Computed values

Compound; Space group; Case; Method; Remark; Result
Rh4Sn3Sb; Pm; -; DFT (r2SCAN); -; formation enthalpy -0.52 eV atom⁻¹
MoPdPt6; P4/mmm; -; DFT (r2SCAN); -; "average Bader volume per Mo atom 11.9 Å3; average Bader volume per Pd atom 14.0 Å3; average Bader volume per Pt atom 15.9 Å3"
La7Bi3N2; I4/mmm; -; r²SCAN+rVV10; -; "real part ε_1 of the complex permittivity for 633 nm light 5.8; imaginary part of the dielectric function at 633 nm 6.0"
Rb3PaNp2Se6; C2/m; -; r²SCAN+rVV10; -; theoretical E_CBM − E_VBM in the gapped spin channel 2.92 eV
ScMgNiIr; F-43m; -; DFT (r2SCAN); -; "elastic stiffness constant C11 181 GPa; elastic stiffness constant C12 109 GPa; elastic stiffness constant C44 80.2 GPa"
Lu(HSeO3)(SeO3)·2H2O; P212121; -; hybrid DFT (HSE06); -; theoretical band-gap energy 6.13 eV
SrZn5; Cmcm; -; DFT (r2SCAN); -; "bare Drude plasma energy 4.61 eV; lowest of the three principal unscreened plasma energies 4.25 eV; energy of the lowest plasmon mode 11.26 eV; solar absorptivity of the opaque material 37 %; VLT (10 nm film) 16 %; width of the hyperbolic frequency range 0.00 eV"
SrAg4In6; P-6m2; -; DFT (r2SCAN); -; "average Bader volume per Sr atom 22.0 Å3; average Bader volume per Ag atom 22.7 Å3; average Bader volume per In atom 24.2 Å3"
Zr5NbZn4; P4/mmm; -; DFT (r2SCAN); -; "reflectance at 450 nm 55 %; reflectance at 550 nm 53 %; reflectance at 633 nm 53 %; reflectance at 650 nm 53 %"
C10H7N3O; P-1; -; r²SCAN+rVV10; -; "V_zz at the O nucleus 14.2 ×10²¹ V/m²; asymmetry parameter η of the O EFG tensor 0.30; absolute value of the nuclear quadrupole coupling constant of oxygen 8.78 MHz; maximum oxygen nuclear quadrupole resonance (NQR) frequency 2.59 MHz"
Sr2Ag4InSn3; P-4m2; 119Sn Mössbauer spectrum; DFT (r2SCAN); -; mean isomer shift δ with respect to CaSnO3 or SnO2 1.98 mm/s
Ba2BiAlO6; Fm-3m; -; DFT (r2SCAN); -; "electron effective mass m_n* (density of states) 0.14 mₑ; effective density of states in the conduction band at 300 K 1.3e+18 per cm³; effective mass (holes) 1.9 mₑ; m*_DOS,h 6.3 mₑ; VB effective density of states at 300 K 4e+20 per cm³; energy separation ΔE to the next valence band 0.00 eV"
tungsten(III) chloride; P1; -; hybrid DFT (HSE06); In HSE06's run a moment on W fell from 1.29 to 0.24 μB. In many like cases that we examined, a state that kept its moment lay lower in HSE06, so this gap may be a higher state's, and far off; theoretical lowest direct bandgap 0.93 eV
C4H10Cl2FeN2; C2/c; -; r²SCAN+rVV10; -; "ratio of bulk to shear moduli (K/G) 1.98; longitudinal sound velocity 4.51 km s⁻¹; shear sound velocity 2.48 km s⁻¹; Debye-averaged speed of sound 2.76 km s⁻¹; Debye temperature θ_D 382 K; lower limit of lattice thermal conductivity 1.1 W m-1 K-1"
BaRu2Sn2B; P4/mmm; -; DFT (r2SCAN); metallic, and in good metals electrons carry most of the heat; "ratio of bulk to shear moduli (K/G) 1.30; longitudinal sound velocity 4.38 km s⁻¹; shear sound velocity 2.70 km s⁻¹; Debye-averaged speed of sound 2.98 km s⁻¹; Debye temperature θ_D 324 K; lower limit of lattice thermal conductivity 0.73 W m-1 K-1"
IrSn3Ge; C2/m; -; DFT (r2SCAN); -; "ω_p 3.31 eV; Fermi velocity v_F (rms) 5.97 ×10⁵ m/s; product of resistivity and mean free path 28.3 ×10⁻¹⁶ Ω m²; plasma frequency along the direction where it is lowest 2.78 eV; maximum plasma energy ħω_p 3.68 eV; ρλ product along the best axis 23.2 ×10⁻¹⁶ Ω m²"
Gd3In5; Cmcm; -; DFT (r2SCAN); -; V/N 26.3 Å³ per atom
CsRb3Au6S5; P31m; -; r²SCAN+rVV10; -; "mean Bader charge on cesium atoms 0.82 e; mean Bader charge on rubidium atoms 0.83 e; mean Bader charge on gold atoms -0.02 e; mean Bader charge on sulfur atoms -0.63 e"
TiMnSn; P6_3/mmc; -; DFT (r2SCAN); -; "electron occupation of the 3d subshell per titanium atom 3.0; barycentre of the filled part of the Ti 3d band referenced to the Fermi energy -1.69 eV; electron occupation of the 3d subshell per manganese atom 5.7; barycentre of the filled part of the Mn 3d band referenced to the Fermi energy -3.20 eV; electron occupation of the 5s subshell per tin atom 1.4; barycentre of the filled part of the Sn 5s band referenced to the Fermi energy -8.53 eV"
WN; Cm; -; DFT (r2SCAN); -; g(E_F) 0.10 per eV per atom
CsYCuCl5; C2/c; -; r²SCAN+rVV10 shifted to the HSE06 gap; -; "optical absorption edge at 1 μm⁻¹ (direct transitions only) 3.96 eV; theoretical absorption onset energy minus bandgap 0.07 eV; optical absorption edge at 10 μm⁻¹ (direct transitions only) 4.37 eV; direct absorption coefficient at 589 nm 0.00 per μm; ideal PCE at 0.5 μm absorber thickness (direct transitions only) 0.1 %"
Ti5WZn4; P4/mmm; -; DFT (r2SCAN); metallic, and in good metals electrons carry most of the heat; "ratio of bulk to shear moduli (K/G) 2.11; longitudinal sound velocity 5.33 km s⁻¹; shear sound velocity 2.87 km s⁻¹; Debye-averaged speed of sound 3.21 km s⁻¹; Debye temperature θ_D 382 K; lower limit of lattice thermal conductivity 0.99 W m-1 K-1"
Ru4PtGa5; P4/mmm; -; DFT (r2SCAN); -; g(E_F) 0.63 per eV per atom
Sr2NiAl4Ge2; I4/mmm; -; DFT (r2SCAN); -; "absolute value of the nuclear quadrupole coupling constant of nickel 2.33 MHz; maximum nickel nuclear quadrupole resonance (NQR) frequency 1.17 MHz; V_zz at the Al nucleus 3.13 ×10²¹ V/m²; asymmetry parameter η of the Al EFG tensor 0.60; absolute value of the nuclear quadrupole coupling constant of aluminum 11.1 MHz; maximum aluminum nuclear quadrupole resonance (NQR) frequency 3.14 MHz"